First-principles data

compound & symmetry & method & mean distance d_avg of the 4 nearest atoms from the Mo site [Å] \\
\hline
Mo3C2 & C2/m, No. 12 & r²SCAN & 2.139 \\